Q: What does r2SCAN meta-GGA give for Zn2Ga [Fd-3m]?
A: The volume is 16 Å³/atom.

Q: What does r2SCAN meta-GGA give for Mg$_{2}$RuZn$_{6}$ [#12]?
A: The reflectance (450 nm) is 63 %, the reflectance (550 nm) is 59 %, the reflectance (633 nm) is 62 % and the reflectance (650 nm) is 62 %.

Q: What does r2SCAN meta-GGA give for BaSr$_{2}$Pd$_{9}$ [#166]?
A: The wavelength (dip in reflectance) is 690 nm and the reflectance (dip in reflectance) is 52 %.

Task: estimate the r2SCAN+rVV10 shifted to the HSE06 gap result for RbTbSe$_{2}$ [#166].
Answer: refractive index at 589 nm (across c) 2.45 and refractive index at 589 nm (along c) 2.30